Simulation summary

splitting of RhCl(CO)* into co-products RhCl* and CO* on the (211) face of rhodium by harmonic transition-state theory on RPBE//rev-vdW-DF2 -> log10 of the forward rate constant in s⁻¹ (200 °C) 10.6, log10 of the forward rate constant in s⁻¹ (300 °C) 11.1, log10 of the forward rate constant in s⁻¹ (400 °C) 11.4, log10 of the backward rate constant in s⁻¹ (300 °C, per site at unit coverages) 8.8
reaction Ru(dmbd)(CO)* → Ru(CO)* + dmbd* on Ru(0001), dmbd: 2,3-dimethylbutadiene by harmonic transition-state theory on optB88-vdW//rev-vdW-DF2 (remark: the same calculation in rev-vdW-DF2 missed its lab check on barriers; no saddle, as the path falls straight to the products) -> log10 of the forward rate constant in s⁻¹ (200 °C) 5.5, log10 of the forward rate constant in s⁻¹ (300 °C) 6.7, log10 of the forward rate constant in s⁻¹ (400 °C) 7.5, log10 of the backward rate constant in s⁻¹ (300 °C, per site at unit coverages) 8.4
surface step CH₃C(C)O* + O* → CH₂C(C)O* + OH* on the (110) face of molybdenum by harmonic transition-state theory on r2SCAN+rVV10//rev-vdW-DF2 (remark: the same calculation in rev-vdW-DF2 missed its lab check on barriers) -> log10 of the forward rate constant in s⁻¹ (200 °C, per site at unit coverages) -2.6, log10 of the forward rate constant in s⁻¹ (300 °C, per site at unit coverages) 0.0, log10 of the forward rate constant in s⁻¹ (400 °C, per site at unit coverages) 1.9, log10 of the backward rate constant in s⁻¹ (300 °C, per site at unit coverages) 7.8
surface step BH₃* + Cl* → BH₂* + HCl* on the (111) face of iridium by harmonic transition-state theory on optB88-vdW//rev-vdW-DF2 (remark: the same calculation in rev-vdW-DF2 missed its lab check on barriers; only an estimate, as no saddle converged) -> log10 of the forward rate constant in s⁻¹ (200 °C, per site at unit coverages) 2.8, log10 of the forward rate constant in s⁻¹ (300 °C, per site at unit coverages) 4.7, log10 of the forward rate constant in s⁻¹ (400 °C, per site at unit coverages) 6.1, log10 of the backward rate constant in s⁻¹ (300 °C, per site at unit coverages) 12.3
the reaction SiO* → O* + Si* on Al-terminated γ-TiAl(110) by harmonic transition-state theory on RPBE//rev-vdW-DF2 (remark: the saddle has no imaginary mode on a rigid slab) -> log10 of the forward rate constant in s⁻¹ (200 °C) 12.7, log10 of the forward rate constant in s⁻¹ (300 °C) 12.8, log10 of the forward rate constant in s⁻¹ (400 °C) 12.8, log10 of the backward rate constant in s⁻¹ (300 °C, per site at unit coverages) 7.4, log10 of the reaction probability per collision from the gas (300 °C) 0.0
the reaction Ni(CH3CH(CH3)NC(CH3)NC(CH3)CH3)(iPr-amd)* → Ni(iPr-amd)* + CH3CH(CH3)NC(CH3)NC(CH3)CH3* on Ni-terminated δ-Ni2Si(100) (axes b < a < c), iPr-amd: N,N'-diisopropylacetamidinate by harmonic transition-state theory on rev-vdW-DF2 (remark: this method missed its lab check on barriers) -> log10 of the forward rate constant in s⁻¹ (200 °C) 11.1, log10 of the forward rate constant in s⁻¹ (300 °C) 11.4, log10 of the forward rate constant in s⁻¹ (400 °C) 11.7, log10 of the backward rate constant in s⁻¹ (300 °C, per site at unit coverages) 2.4
surface reaction Mo(NH)Br₃(ads) → Mo(HBr)NBr₂(ads) on Mo/N-terminated β-Mo₂N(001) by harmonic transition-state theory on r2SCAN+rVV10//rev-vdW-DF2 (remark: the same calculation in rev-vdW-DF2 missed its lab check on barriers; the program warned about an electronic state) -> log10 of the forward rate constant in s⁻¹ (200 °C) -15.1, log10 of the forward rate constant in s⁻¹ (300 °C) -10.0, log10 of the forward rate constant in s⁻¹ (400 °C) -6.3